DFT results

Crystal, Space group, Case, Theory, Remark, Result
silver tetracyanoborate (AgBC4N4), "P-43m, no. 215", +1.6% biaxial strain in the (001) plane, PET-OMat-S (machine-learned potential), -, strain energy 0.195 meV/atom; ⟨σ∥⟩ (tension positive) 0.147 GPa
Sr3Al2Ge2, Immm, -0.75% biaxial strain in the (100) plane, PET-OMAD-S (machine-learned potential), -, strain energy 0.838 meV/atom; ⟨σ∥⟩ (tension positive) -0.654 GPa
V5Al4, I4/mmm, +1% biaxial strain in the (110) plane, MACE-MPA-0 (machine-learned potential), -, strain energy 1.620 meV/atom; ⟨σ∥⟩ (tension positive) 1.785 GPa
Sn2Te3, "R-3m, no. 166", +1.2% biaxial strain in the (0001) plane, rev-vdW-DF2, doubtful, strain energy 0.972 meV/atom
Rb2AgBiBr6, "Fm-3m, no. 225", +2% uniaxial strain along [111], PET-OMat-S (machine-learned potential), -, strain energy 0.723 meV/atom; uniaxial stress (tension positive) 0.329 GPa
Fe4Pd3Ni, "I4/mmm, no. 139", +1.6% biaxial strain in the (001) plane, SevenNet-l3i5 (machine-learned potential), -, strain energy 3.607 meV/atom; ⟨σ∥⟩ (tension positive) 2.423 GPa
Pb4STe3, "P4/mmm, no. 123", +1% uniaxial strain along [001], GFN1-xTB (tight binding), -, strain energy 2.664 meV/atom; uniaxial stress (tension positive) 2.921 GPa
POF, "P21, no. 4", +3.6% uniaxial strain along [001], PET-MAD-S 1.6+D3(BJ) (machine-learned potential), -, strain energy 0.831 meV/atom; uniaxial stress (tension positive) 0.465 GPa
Cs2RbAsF6, "Fm-3m, no. 225", "+2.4% biaxial strain in the (110) plane, other dimensions held", DFT (PBEsol), -, strain energy 4.670 meV/atom; ⟨σ∥⟩ (tension positive) 1.391 GPa
scheelite-type potassium pertechnetate, -, +1.6% biaxial strain in the (001) plane, DFT (PBEsol), -, strain energy 0.593 meV/atom; ⟨σ∥⟩ (tension positive) 0.534 GPa
Cd2Zn4STe2Se3, "Cm, no. 8", -2% biaxial strain in the (001) plane, Stillinger-Weber (force field), -, strain energy 8.902 meV/atom; ⟨σ∥⟩ (tension positive) -2.846 GPa
NbWGe2Si2, "C2/m, no. 12", +1.6% biaxial strain in the (001) plane, PET-MAD-S 1.6 (machine-learned potential), -, strain energy 8.820 meV/atom; ⟨σ∥⟩ (tension positive) 5.866 GPa